DFT results

Er₃CdN (Pm3̄m)
functional: DFT (PBEsol)
formation energy: -0.87 eV per atom

GdOH (P4/nmm)
functional: DFT (PBEsol)
electron effective mass: 0.37 electron masses

TiNbSi4C6 (Pmm2)
functional: DFT (PBEsol)
calculated band gap: 0.00 eV

ordered CuAlSTe₀.₅Se₀.₅ (P1)
functional: DFT (PBEsol)
calculated smallest direct gap: 1.086 eV

In₂Ba₃As₃P (C2), at 3 GPa
functional: PET-OMat-S (machine-learned potential)
remark: without LO-TO splitting
highest zone-center phonon: 302 cm⁻¹

VHfSi₂O₇ (C2)
functional: HSE06 hybrid DFT
calculated band gap: 3.39 eV

Mo₇Ta (Cmmm)
functional: PET-OMAD-S (machine-learned potential)
formation energy: -0.05 eV per atom

dititanium monoxide (Cmcm)
functional: DFT (PBEsol)
density of states within about 0.2 eV of the Fermi level: 0.444 states/eV per atom
Drude plasma energy (mean over directions): 3.471 eV
resistivity times mean free path, ρλ (mean over directions): 15.95 10⁻¹⁶ Ω m²

ordered LiGaSe₀.₅S₁.₅ (C2)
functional: DFT (PBEsol)
volume: 20.5 Å³ per atom

AlPtCa (P6̄2m)
functional: DFT (PBEsol)
phonon-limited resistivity at 300 K: 23.6 μΩ cm

Zn₂Mg₄Te₃S₃ (P1)
functional: DFT (PBEsol)
lowest optical phonon at the zone centre (negative if imaginary): 46.92 cm⁻¹
mean electronic relative permittivity: 5.895
long-wavelength refractive index (mean over directions): 2.428

LiAs₃O₈ (C2/m)
functional: SevenNet-0 (machine-learned potential)
formation energy: -1.26 eV per atom